{"compound": "glassy Si3N4", "system": "reaction Si-N + HF → Si-F + H-N of one molecule with one Si-N bond, for one representative 1.74 Å Si–N bond, attacked Si coordinated by 4 N, leaving N by 3 Si, at 93° and 145° to the breaking bond", "method": "rev-vdW-DF2 on r2SCAN+rVV10 geometries", "remark": "the same calculation in r2SCAN+rVV10 missed its lab check on reaction energies; a learned potential made the glass; the molecule splits at another bond first; the attacked bond doesn't fully break", "overall reaction energy from the free gas molecule and guest-free glass to the product (negative if downhill) [eV]": 0.18}
{"compound": "SiOCH model surface of methylated a-SiO2 (2.8 Si-CH3/nm², 1.4 OH/nm²)", "system": "reaction OH* + Hhfac → hfac* + H2O (Hhfac = hexafluoroacetylacetone (enol)), supercell area of 1.45 nm²", "method": "optB88-vdW//r2SCAN+rVV10", "remark": "not checked against measurements; one patch of a glass that a learned potential made; the slab may have a lower form", "ΔE_rxn (separated reactants → adsorbed products) [eV]": -0.26, "energy of the separated products relative to the separated reactants [eV]": -0.03, "desorption energy of the gaseous by-product [eV]": 0.23}
{"compound": "wurtzite CoO(0001) with 5.7 bridging OH per nm² (a model of cobalt's native oxide)", "system": "reaction O-H* + HfCp(OMe)3 → O-Hf(OMe)3* + CpH (HfCp(OMe)3 = (cyclopentadienyl)trimethoxohafnium), 1.40 nm² cell", "method": "HSE06-D3(BJ)//r2SCAN+rVV10", "remark": "not checked against measurements; other bonds change too", "ΔE_rxn (separated reactants → adsorbed products) [eV]": -2.10, "energy of the separated products relative to the separated reactants [eV]": -1.58, "desorption energy of the gaseous by-product [eV]": 0.52}
{"compound": "HF* + * → F* + H* on Co(0001), with * a surface site", "method": "RPBE//rev-vdW-DF2", "remark": "not checked against measurements", "energy change of the surface reaction, each species adsorbed on its own [eV]": -0.53}
{"compound": "Cl scission step SiCl2OC(CH3)(CHC(CH3)(O))* → SiClOC(CH3)(CHC(CH3)(O))* + Cl* on the Co/Si termination of CoSi(100)", "method": "rev-vdW-DF2", "remark": "not checked against measurements", "energy change of the surface reaction, each species adsorbed on its own [eV]": 0.22}
{"compound": "conversion of Ta(NH)Cl4* to Ta(HCl)NCl3* on N-terminated ε-TaN(10-11)", "method": "rev-vdW-DF2", "remark": "this method puts whole depositions too far uphill; a bond is so stretched that an adsorbate may be little more than its pieces", "energy change of the surface reaction, each species adsorbed on its own [eV]": 1.13}
{"compound": "reaction Al(CH3)* → Al* + CH3* on Al-terminated θ-CuAl2(001)", "method": "rev-vdW-DF2", "remark": "this method puts whole depositions too far uphill", "energy change of the surface reaction, each species adsorbed on its own [eV]": -0.18}
{"compound": "amorphous HfO2 with 6.7 OH per nm²", "system": "reaction O-H* + HfCp2Me2 → O-Hf(C5H5)2Me* + CH4 (HfCp2Me2 = bis(cyclopentadienyl)dimethylhafnium) at a full inhibitor layer of aniline (bound by aniline + OH* → C6H6N* + H2O; 4.2 per nm²), less one molecule per cell,, 1.19 nm² cell", "method": "rev-vdW-DF2//r2SCAN+rVV10", "remark": "not checked against measurements; a surface atom is drawn up, over an unknown barrier; one patch of a glass that a learned potential made", "ΔE_rxn (separated reactants → adsorbed products) [eV]": -0.40, "energy of the separated products relative to the separated reactants [eV]": -0.55}
{"compound": "reaction Ir(hfac)* → Ir* + hfac* on Ir(211)", "system": "hfac: hexafluoroacetylacetonate", "method": "rev-vdW-DF2", "remark": "this method puts whole depositions too far uphill", "energy change of the surface reaction, each species adsorbed on its own [eV]": 0.00}
{"compound": "loss of CH3 from Al(N(CH3)2)(CH3)* to give Al(N(CH3)2)* and CH3* on the Al-terminated (110) surface of Al3Ti", "method": "rev-vdW-DF2", "remark": "this method puts whole depositions too far uphill", "energy change of the surface reaction, each species adsorbed on its own [eV]": 0.95}
{"compound": "bare Mo(110)", "system": "reaction [C2H5O]* + Mo(CO)6 → [C2H5O]Mo(CO)5* + CO at a full inhibitor layer of ethanol (bound by EtOH → C2H5O* + ½ H2; 5.9 per nm²), 1.54 nm² cell", "method": "optB88-vdW//r2SCAN+rVV10", "remark": "not checked against measurements", "ΔE_rxn (separated reactants → adsorbed products) [eV]": -0.43}
{"compound": "hydrogen-terminated Si(001)-2×1 surface with SB steps in the rebonded configuration", "system": "reaction H* + H* → H2(g) (recombinative desorption) at the two atoms of the upper terrace's last dimer (Ge-H and Ge-H), surface supercell of 4.73 nm²", "method": "HSE06-D3(BJ)//r2SCAN+rVV10", "remark": "not checked against measurements", "reaction energy with products at infinite separation [eV]": 1.48, "ΔE_r to the adsorbed product state, prior to desorption [eV]": 1.40, "desorption energy of the gaseous product [eV]": 0.08}